First-principles data

Within ωB97M-V//r2SCAN+rVV10, the reaction PH3(g) → PH2* + H* (dissociative adsorption) at two neighbouring top atoms (bare C and bare C) on otherwise H-covered 4H-SiC(000-1) (0.98 nm² cell) (remark: not checked against measurements) is found to have a ΔE_ads before reaction (negative if bound) of -1.93 eV and an overall reaction energy, from the separated reactants to the product of -4.43 eV.